DFT results

According to r2SCAN with spin–orbit coupling, mobile holes (h⁺) in CaZrGe2O7 (#5) has a Seebeck coefficient at 600 K (doping 1e+18 per cm³) of 784 μV/K, a Seebeck coefficient at 600 K (doping 1e+19 per cm³) of 586 μV/K, a Seebeck coefficient at 600 K (doping 1e+20 per cm³) of 388 μV/K and a Seebeck coefficient at 600 K (doping 1e+21 per cm³) of 196 μV/K.
According to DFT (r2SCAN), NbCoP (Pnma) has a vibrational free energy (50 K) of 47 meV/atom, a vibrational free energy (100 K) of 46 meV/atom, a vibrational free energy (200 K) of 35 meV/atom, a vibrational free energy (298 K) of 15 meV/atom, a vibrational free energy (600 K) of -87 meV/atom and a vibrational free energy (1000 K) of -279 meV/atom.
At the DFT (r2SCAN) level, BiSc2IrO8 (#65) (600 K) shows a lattice thermal conductivity of 8.5 W/(m K), an isotopically pure lattice thermal conductivity of 8.5 W/(m K), a lattice thermal conductivity in 100 nm grains of 5.9 W/(m K), a lattice thermal diffusivity of 2.7 mm²/s, an isochoric heat capacity of 3.14 MJ/(m³ K) and a heat capacity weighted anharmonic linewidth percent of frequency of 2.8.
At the r2SCAN+U and PBEsol+U level, CoPt3O6 (#65) shows a highest polar longitudinal frequency of 734 cm-1.
According to PBEsol with spin–orbit coupling, HgSb2 (#164) has a superconducting temperature at other mu star (0.10) of 2.8 K and a superconducting temperature at other mu star (0.16) of 1.5 K.
According to r2SCAN+rVV10 and HSE06, AgVP2Se6 (#1) (remark: signs depend on the cell's orientation) has a piezoelectric strain coefficient (d11) of -0.6 pC/N, a piezoelectric strain coefficient (d12) of -0.2 pC/N, a piezoelectric strain coefficient (d13) of -0.1 pC/N, a piezoelectric strain coefficient (d14) of 2.0 pC/N, a piezoelectric strain coefficient (d15) of -1.9 pC/N and a piezoelectric strain coefficient (d16) of -5.1 pC/N.
At the DFT (r2SCAN) level, MgH2Se2O8 (#14) shows a rms displacement along one axis at 0 K (Mg) of 0.054 Å, a rms displacement along one axis at 0 K (H) of 0.138 Å, a rms displacement along one axis at 0 K (Se) of 0.040 Å and a rms displacement along one axis at 0 K (O) of 0.067 Å.
At the DFT (r2SCAN) level, Yb2RuH6 (#225) (remark: may be too low, without LO-TO splitting) shows a highest phonon frequency of 1777 cm-1.
At the PBEsol with spin–orbit coupling level, Pt2In3 (#164) shows a phonon-limited resistivity at 300 K of 11.0 μΩ cm.
According to DFT (r2SCAN), Y2Hf2O5Se2 (#139) has a static dielectric constant of 15.5.
At the r2SCAN+rVV10 level, GaAsSeS3 (P1) (at 300 K) shows a frequency below which heat is carried (50%) of 42 cm-1 and a frequency below which heat is carried (90%) of 96 cm-1.
At the r2SCAN+rVV10 level, TlAlS2 (#15) shows a mean on site force constant (Tl) of 23 N/m, a mean on site force constant (Al) of 209 N/m and a mean on site force constant (S) of 134 N/m.